First-principles data

## full-Heusler MnCo2Si
r2SCAN results
shortest Co–Mn bond length: 2.42 Å
shortest Co–Si bond length: 2.42 Å

## CuLaS2 (space group P21/c, monoclinic)
r2SCAN results
shortest Cu–S bond length: 2.33 Å
shortest La–S bond length: 2.87 Å

## FeMnTe2 (space group P-4m2, tetragonal)
r2SCAN+rVV10 results
shortest Fe–Te bond length: 2.68 Å
shortest Mn–Te bond length: 2.68 Å

## C7H9N2NaO6 (space group P-1, triclinic)
r2SCAN+rVV10 results
NN C–C separation: 1.38 Å
shortest Na–O bond length: 2.36 Å